Simulation summary

compound, symmetry, system, functional, remark, formation enthalpy [eV atom⁻¹], experiment
CdS, P63mc, -, GGA-PBEsol, -, -0.7, "CdS (hexagonal, P63mc): formation enthalpy = -161.9 kJ/mol"
Ge1 Sc2 Te4, "R3m, rhombohedral", -, rev-vdW-DF2, -, -0.9, -
Ta2Se5, Cmmm, -, GGA-PBE, -, -0.4, -
B7 P8 Sb1, "Pmm2, orthorhombic", -, LDA, doubtful: it includes the strain energy of another functional's geometry, 0.3, -
Co2 Ge4 Ir1 Ni1, "P4/mmm, tetragonal", -, GGA-PBEsol, -, -0.1, -
Ca4Bi2PN, Amm2, -, LDA+SOC, doubtful: it includes the strain energy of another functional's geometry, -0.9, -
S1 Se2 Sn4 Te1, "Pm, monoclinic", -, LDA, -, -0.4, -
Mn6 N2 Pt1 Ru1, "P4/mmm, tetragonal", -, WC, doubtful: it includes the strain energy of another functional's geometry, -0.3, -
Li4MoCrO8, Amm2, -, GGA-PBEsol, -, -2.1, -
As1 Na1 Zn1, "P4/nmm, tetragonal", -, PBE+SOC, doubtful: it includes the strain energy of another functional's geometry, -0.4, -
SrCd2Sb2, P-3m1, -, PBE+D3(BJ), -, -0.5, -
Be1 Cd2 Se2 Te1, "P3m1, trigonal", -, GGA-PBEsol, -, -0.5, -
Ga1 In1 N2, "P3m1, trigonal", -, PW91, -, -0.1, -
C4 Ge1 Sn5, "R3m, rhombohedral", -, PET-OMat-S (machine-learned potential), doubtful: it includes the strain energy of another functional's geometry, 0.7, -
Zn2Hg3SeTe4, Imm2, -, GGA-PBEsol, -, -0.2, -
Ca2 Hg1 O4 Pd1, "P4/mmm, tetragonal", -, LDA, -, -1.8, -
Al1 In1 N2, "P3m1, trigonal", -, GGA-PBE, doubtful: it includes the strain energy of another functional's geometry, -0.5, -
GeZn3O4, P4/mmm, -, r²SCAN, -, -1.2, -
Hf1 Si3 Zr1, "Cc, monoclinic", -, r²SCAN, -, -0.6, -
Nb4ZrN5, Immm, -, GGA-PBE, -, -1.2, -
Cl1 I1 Li6 O2, "P4/mmm, tetragonal", -, GGA-PBE, -, -1.7, -
F6 Fe2 Li1 Na1, "Amm2, orthorhombic", FM spin arrangement, r²SCAN, doubtful: it includes the strain energy of another functional's geometry, -2.5, -
Ir1 Pt2 Te6, "C2/m, monoclinic", -, PET-OMAD-S (machine-learned potential), -, -0.3, -
InGaAl2P4, P3m1, -, GGA-PBEsol, -, -0.4, -
Hg1 S4 Zn3, "P3m1, trigonal", -, r²SCAN, -, -0.8, -
MoSb2, Pnnm, -, GGA-PBEsol, -, 0.2, -
Al2 Nb1 Ti1, "Fm-3m, cubic", -, optB88-vdW, -, -0.2, -
AgPbLaTeO6, F-43m, -, GGA-PBEsol, -, -1.4, -
As3 C1 Hf3 Zr1, "Amm2, orthorhombic", -, GGA-PBEsol, doubtful: it includes the strain energy of another functional's geometry, -1.0, -
S1 Se7 Sn2 W2, "P3m1, trigonal", -, revPBE, doubtful: it includes the strain energy of another functional's geometry, -0.1, -
ZrGeSi4N8, Pm, -, GGA-PBE, doubtful: it includes the strain energy of another functional's geometry, -0.8, -
O2 V1, "I4/mmm, tetragonal", -, MS2, doubtful: it includes the strain energy of another functional's geometry, -2.5, "O2 V1 (P21/c): formation enthalpy = -715.94 kJ/mol, or -2.4734 eV/atom (298 K)"